First-principles data

1. Ag2Nb5 in I4/mmm: r2SCAN meta-GGA density of states within about 0.2 eV of the Fermi energy 0.828 states/eV per atom
2. BaIrSnO6 in P312: TM density of states within about 0.2 eV of the Fermi energy 0.252 states/eV per atom, spin polarisation near the Fermi level 75.81 %, largest atomic spin magnetic moment 1.505 Bohr magnetons
3. Ir3Cr in Pm-3m: DFT-LDA density of states within about 0.2 eV of the Fermi energy 0.733 states/eV per atom, Fermi velocity averaged over the Fermi surface 5.649 10⁵ m/s, spin polarisation near the Fermi level 34.25 %, largest atomic spin magnetic moment 1.326 Bohr magnetons
4. Sn4PdNi2 in R-3m: WC density of states within about 0.2 eV of the Fermi energy 0.362 states/eV per atom